rev-vdW-DF2 gives the band of the bend of OH bonded to Si (mixed with the Si-O stretch of OH bonded to Si; motion of the slab's own bonds; the highest in wavenumber of 3 such; 2 modes per cell) at the reacting site before the step O-H* + O-Si(nPr)Cl2* → (O)2Si(nPr)Cl* + HCl (earlier: Si(nPr)Cl3 binds at O-H and loses Cl as HCl) on a-SiO2 (4.1 OH/nm²) (1.5 nm² cell) (remark: not checked against measurements; one small patch, and a learned potential made the glass) an infrared intensity I_⊥ (per cell, field perpendicular to the surface plane) of 40 km/mol.